Simulation summary

With TPSS, we obtain for monoclinic nickel diphosphide (C2/c) (remark: doubtful: it includes the strain energy of another functional's geometry) a formation energy of -0.31 eV/atom. Measurements on NiP2 (C2/c) find a formation enthalpy of -40 kcal/mol (298 K).
With SCAN, we obtain for tetragonal Al2Co (P4/mmm) (remark: doubtful: it includes the strain energy of another functional's geometry) a formation energy of -0.42 eV/atom.
With PBEsol, we obtain for tetragonal Au2F2O5Pb3 (I4/mmm) a formation energy of -0.79 eV/atom.
Calculations on trigonal S3Sn2Te (P3m1) with PBE+D3(BJ) yield a formation energy of -0.39 eV/atom.